Simulation summary

rev-vdW-DF2 gives S-substituted Cu(110) (one host atom replaced in the top layer) (remark: this method missed its lab check on pure metals; metastable, as the impurity lies lower away from the site) a reaction energy for substituting S for Cu, consuming H2S(g) and releasing H2(g) and Cu(s) of -1.21 eV and an energy of the impurity at this site relative to the same kind of site 3.7 Å deep (negative means more stable here) of -1.77 eV.
DD-PBE0 on HSE06 geometries predicts that a pair made of a N interstitial and an O interstitial in 4H-carborundum (4H polytype, charge +2, spin 1/2, about Cs symmetry, nucleus: Si with 4 C at 1.86 to 1.97 Å, 2.81 Å from the atom with the most spin, mean of 2 alike) has a Voronoi spin population of the atom of 0.042 electrons.
RPBE//rev-vdW-DF2 gives Rh(C2H4)2Cp adsorbed on Rh(111) precovered with 5.1 H per nm² (simulation cell of 1.57 nm² in the surface plane) (remark: the same calculation in rev-vdW-DF2 missed its lab check on clean surfaces) a formation energy (against Rh(C2H4)2Cp(g)) of 0.39 eV and an adsorption energy difference from the bare surface (positive if weaker) of 0.13 eV.
LAK with a full core hole on r2SCAN geometries gives an O atom (neighbours Zn at 1.91 Å (which has 4 O), Zn at 1.96 Å (4 O), Zn at 1.97 Å (4 O), Zn at 2.09 Å (5 O)) in a-InGaZnO (In:Ga:Zn = 1:3:6) (defect-free, melt-quenched sample 4, broadened by 1 eV, energy scale aligned to the experimental peak of ZnO) (remark: not checked against measurements; a learned potential made the glass) an oxygen K-edge photoabsorption cross section at peak 1 of 2 of 1.11 Mb and a maximum cross-section σ_max of O K-edge absorption peak 2 of 2 of 0.49 Mb.
transition-state theory on optB88-vdW//r2SCAN+rVV10 predicts that the reaction Ru(tmm)(CO)3 → Ru(tmm)(CO)2* + CO (Ru(tmm)(CO)3 = tricarbonyl(trimethylenemethane)ruthenium) at a full inhibitor layer of trimethoxy(phenyl)silane (bound by SiPh(OMe)3 + H* → SiC8H11O2* + CH4O; 2.1 per nm²) on a-SiO2 (4.1 OH/nm²) (lateral cell area 1.45 nm², under 10 Pa of gas) (remark: not checked against measurements; one patch of a glass that a learned potential made; the slab has a lower form; with estimated vibrations) has a log10(k/s⁻¹) from the adsorbed state at 250 °C of -11.1.
binary-encounter-Bethe (BEB) theory on Hartree-Fock orbitals with an ωB97M-V threshold predicts that gaseous SbEtCl2 (name: dichloro(ethyl)antimony) (remark: not checked against measurements) has a total electron-impact ionization cross section at 70 eV of 15.7 Å², a total electron-impact ionization cross section at 100 eV of 15.0 Å², a total electron-impact ionization cross section at 200 eV of 11.5 Å², a total electron-impact ionization cross section at 500 eV of 6.56 Å² and a total electron-impact ionization cross section at 1000 eV of 3.93 Å².
harmonic transition-state theory on r2SCAN+rVV10//rev-vdW-DF2 gives the reaction SiN(CH3)2* + H* → HN(CH3)2* + Si* on Si-terminated hexagonal MoSi2(10-11) (remark: the same calculation in rev-vdW-DF2 missed its lab check on barriers; the saddle is only one stage's, and another may be higher; DFT didn't follow the whole path) a log10 of the forward rate constant in site⁻¹ s⁻¹ at 200 °C and unit coverages of -4.7, a log10 of the forward rate constant in site⁻¹ s⁻¹ at 300 °C and unit coverages of -1.6, a log10 of the forward rate constant in site⁻¹ s⁻¹ at 400 °C and unit coverages of 0.7 and a log10 of the backward rate constant in site⁻¹ s⁻¹ at 300 °C and unit coverages of 2.9.
r2SCAN+rVV10 with HSE06 band edges predicts that substitutional Co on the Mo site in 3R-molybdenum(IV) sulfide in R3m, rhombohedral (under the most favourable growth conditions for the dopant, Δμ_Co = -0.9 eV and Δμ_Mo = -2.31 eV relative to the elemental phases) (remark: not checked against measurements) has an energy of formation for net charge +3 with the electron chemical potential at the VBM of 3.71 eV, an energy of formation for net charge +2 with the electron chemical potential at the VBM of 3.02 eV, an energy of formation for net charge +1 with the electron chemical potential at the VBM of 2.83 eV, an energy of formation for net charge 0 with the electron chemical potential at the VBM of 2.81 eV, an energy of formation for net charge -1 with the electron chemical potential at the VBM of 3.46 eV and an energy of formation for net charge -2 with the electron chemical potential at the VBM of 4.43 eV.
ωB97M-V//ωB97X-D3(BJ) gives the gas-phase dissociative electron attachment e⁻ + Nb(OMe)2 → Nb(OMe) + OCH3⁻ (remark: not checked against measurements) a thermochemical onset at 0 K of 3.66 eV.
HSE06 predicts that the N_O defect in a-In-Ga-Zn-O with a cation ratio of In:Ga:Zn = 2:1:1 (site: O, original bonds: O–Ga 1.83 Å, O–Ga 1.88 Å, O–In 2.12 Å) (remark: a learned potential made the glass; not checked against measurements, and a related check on crystals missed; a single hole may be bound too weakly; one site in one model) has a correlation energy U of -0.26 eV.
r2SCAN ΔSCF gives substitutional Sb on the B site in cubic boron monoarsenide (charge +2, atom: As with 3 B at 2.05 Å and 1 Sb at 2.46 Å, 2.5 Å from the defect) (remark: such values missed their lab check) a ΔBE(As 3d) vs. defect-free bulk of 1.28 eV, an initial-state contribution to the As 3d core-level shift relative to the perfect crystal of 1.41 eV and a final-state term of the As 3d CLS (referenced to the defect-free bulk) of -0.13 eV.
r2SCAN+rVV10 predicts that the reaction SiHCl3(g) → SiHCl2* + Cl* (dissociative adsorption) at the two atoms of one dimer (bare Ge and bare Ge) on otherwise H-covered Ge0.875Sn0.125(001)-2×1, strained to the lattice of Ge (−1.9%) (2.56 nm² cell) (remark: one random arrangement of the alloy) has a new Si-Ge bond length in the product of 2.36 Å and a new Cl-Ge bond length in the product of 2.19 Å.
transition-state theory on rev-vdW-DF2//r2SCAN+rVV10 predicts that tetrakis(dimethylamido)hafnium adsorbed on a full inhibitor layer of bis(dimethylamino)dimethylsilane (bound by SiMe2(NMe2)2 + H* → SiC4H12N* + C2H7N; 1.7 per nm²) on a-HfO2 (6.7 OH/nm²) (lateral cell area 1.19 nm², under 10 Pa of gas) (remark: not checked against measurements; one patch of a glass that a learned potential made; with estimated vibrations) has a lg θeq for molecular adsorption at 250 °C, with no reactions considered of -8.9.
rev-vdW-DF2 predicts that SiHCH2CHCH2 adsorbed on Si-terminated NiSi2(111) has a shortest C-Si distance (adsorbate C, surface Si) of 1.97 Å, a shortest Si-Ni distance (adsorbate Si, surface Ni) of 2.38 Å, a shortest bond between an Si atom of the adsorbate and an Si atom of the surface of 2.40 Å, a length of the longest C-C bond within the adsorbed species of 1.57 Å, a C-Si bond length of the adsorbed species of 1.90 Å and a Si-H bond length of the adsorbed species of 1.50 Å.
DD-RSH-CAM + a hydrogenic model with r2SCAN's band mass predicts that B on a lattice site in elemental silicon (remark: this method missed its lab check) has a (0/−) defect level above the top of the valence band of 0.05 eV and a (0/−) defect level below the bottom of the conduction band of 1.04 eV. Experiment gives Si (Fd-3m) a defect level above the valence band of 0.045 eV (for B, shallow acceptor) and a defect level above the valence band of 0.045 eV (for B, acceptor, -/0).
HSE06 (partly with r2SCAN force constants) + T-matrix gives substitutional Sb on the Si site in zinc-blende GeSi in F-43m, cubic (ordered model, q = +1) (remark: not checked against measurements; the real, disordered material conducts heat much less well) a resonance frequency for phonon scattering of 2.3 THz.